DFT results

crystal & space group & case & functional & remark & result \\
\hline
intermetallic Ba$_2$Pt$_3$PdZn$_4$ & P-4m2 & neutral antisite Zn on the Pt sublattice (4-fold site), 30-atom simulation cell & HSE12s & - & density of states within about 0.4 eV of the Fermi level 0.300 states/eV per atom \\
intermetallic Co$_4$Pt$_4$Ni$_5$Rh & Pm & - & SevenNet-l3i5 (machine-learned potential) & - & energy of formation 0.1 eV/atom \\
Ce2Ni2Sn & Immm & - & PET-OMat-S (machine-learned potential) & - & energy of formation -0.5 eV/atom \\
AgTeF$_6$ & Fm-3m & neutral Ag vacancy, 32-atom supercell, referenced to the pure elements & PET-MAD-S 1.6 (machine-learned potential) & - & defect formation energy 0.3 eV \\
rubidium potassium arsenide Rb$_2$KAs & P6$_3$/mmc & - & hybrid DFT (HSE06) & - & lattice constant a 5.911 Å; lattice constant c 10.90 Å; density 2.870 g/cm³; mean distance to the nearest neighbour 3.516 Å; shortest distance between two atoms 3.413 Å \\
Hf4BiAsP2 & P-6m2 & (11-20) surface, 3.7 Å film & DFT (r2SCAN) & - & work function 4.5 eV \\
SiGeC$_2$ & Pmn2$_1$ & - & DFT (PBEsol) & - & longitudinal speed of sound in a polycrystal 9.065 km/s; transverse speed of sound in a polycrystal 5.461 km/s; elastic Debye temperature 793.7 K \\
potassium sodium iron oxide K$_2$NaFeO$_3$ & Cmme & S substitutional on O (next to 1 Fe), on 1 of 12 sublattice sites & hybrid DFT (HSE06) & - & lattice constant a 6.258 Å; lattice constant b 11.13 Å; lattice constant c 6.851 Å; mean distance from the doped site to its nearest neighbour 2.300 Å; change in volume per atom 4.113 % \\
indium aluminum arsenide InAl$_2$As$_3$ & Pmn2$_1$ & (100) facet, slab thickness = 8.2 Å & r2SCAN+D3(BJ)-ATM & - & surface energy 0.8 J/m2 \\
tin hafnium niobium sulfide SnHfNb$_2$S$_8$ & P2/m & neutral antisite Sn on the Nb sublattice (site 1 of 2), 24-atom simulation cell & rev-vdW-DF2 & - & density of states within about 0.4 eV of the Fermi level 0.380 states/eV per atom \\
Nb5SnGe2 & Fmmm & W substituting for Nb (site 2 of 3), 1 in 20 & DFT (r2SCAN) & - & density of states within about 0.4 eV of the Fermi level 0.448 states/eV per atom \\
intermetallic Fe$_3$Co$_3$Ni$_4$ & P3m1 & Cu substitutional on Ni (next to 3 Fe and 9 Ni), 25% Cu doping & rVV10 & - & density of states within about 0.4 eV of the Fermi level 1.127 states/eV per atom; spin polarisation near the Fermi level -33.20 %; net spin moment of the cell 13.32 μB; largest spin moment on one atom 2.180 μB \\
indium gallium aluminum sulfide InGa$_2$AlS$_6$ & C2/c & neutral S vacancy (next to 1 Al, 1 Ga and 1 In), 40-atom supercell, referenced to the pure elements & SG4 & doubtful: it includes the strain energy of another functional's geometry & defect formation energy 2.1 eV \\
antiperovskite La3InO & Pm-3m & Bi substituting for In, 1 in 8 & r2SCAN+SOC & doubtful & density of states within about 0.4 eV of the Fermi level 0.765 states/eV per atom \\
magnesium tin oxide MgSn$_2$O$_3$ & Pmm2 & 2D sheet, 2 monolayers & HISS+SOC & - & computed smallest direct gap 2.431 eV \\
Ca2CdAsSb & Cmc21 & - & DFT (r2SCAN) & - & onset of strong absorption (10 per μm) 1.936 eV; reflectance at 589 nm 36.11 %; refractive index at 589 nm 3.930; extinction coefficient at 589 nm 0.549; refractive index at 193 nm 1.123; extinction coefficient at 193 nm 1.847 \\
GaAl6BN8 & P-4m2 & Mg substituting for Al (site 2 of 2), 1 in 12 & DFT (PBEsol) & - & computed widest gap near the Fermi level 3.065 eV; computed gap between filled and empty levels 0.000 eV \\
intermetallic Y$_4$RuIr$_2$ & R-3m & neutral antisite Y on the Ir sublattice, 28-atom supercell, referenced to the pure elements & PET-OMat-S (machine-learned potential) & - & defect formation energy 3.7 eV \\
MgK$_2$H$_3$F & Immm & - & DFT (PBEsol) & - & volume 15 Å³/atom \\
intermetallic Y$_4$Au$_3$Zn & P4/mmm & neutral Zn vacancy, 32-atom simulation cell & r2SCAN+SOC & - & density of states within about 0.4 eV of the Fermi level 0.617 states/eV per atom \\
LuH$_2$Br & R-3m & - & rVV10 & - & computed smallest direct gap 2.013 eV \\
La2PtSe & P63/mmc & neutral Se vacancy, 32-atom cell, from the pure elements & DFT (r2SCAN) & - & defect formation energy 4.6 eV \\
iron copper oxide FeCuO$_3$ & R-3 & (0001) facet, slab thickness = 18.2 Å & DFT (PBEsol) & not the ground state & surface energy 0.5 J/m2 \\
Mo$_3$TaGe$_7$Si & Pm & - & DFT (r2SCAN) & - & lattice constant a 6.363 Å; lattice constant b 3.439 Å; lattice constant c 8.640 Å \\
cesium chloride CsCl$_2$ & I4/mmm & Sr substitutional on Cs, on 1 of 10 sublattice sites & DFT (PBEsol) & - & net spin moment of the cell 1 μB; largest spin moment on one atom 0.418 μB \\
barium ruthenium oxide Ba$_3$Ru$_2$O$_7$ & I4/mmm & - & DFT (r2SCAN) & - & density of states within about 0.4 eV of the Fermi level 0.275 states/eV per atom; spin polarisation near the Fermi level -71.15 %; largest spin moment on one atom 1.322 μB \\
L12 InPt$_3$ & - & (111) facet, slab thickness = 11.5 Å & DFT (r2SCAN) & - & density of states within about 0.2 eV of the Fermi level 0.796 states/eV per atom \\
intermetallic Ti$_3$Au$_4$ & I4/mmm & - & hybrid DFT (HSE06) & - & net moment 0.1 μB/atom \\
CsC2N5 & C2/c & (001) surface, 6.0 Å film & DFT (PBEsol) & - & ionization energy 6.6 eV \\
cobalt distannide (CoSn$_2$) & I4/mcm & Ti substitutional on Sn, on 1 of 16 sublattice sites & DFT (PBEsol) & - & density of states within about 0.4 eV of the Fermi level 0.578 states/eV per atom \\
intermetallic Zr$_2$Co$_2$Au & P4/mbm & - & DFT (r2SCAN) & - & energy of formation -0.3 eV/atom \\
Ca2Ir2GaAl & C2/c & Ag substituting for Ir, 1 in 8 & optPBE-vdW & doubtful: it includes the strain energy of another functional's geometry & substitution energy 1.1 eV \\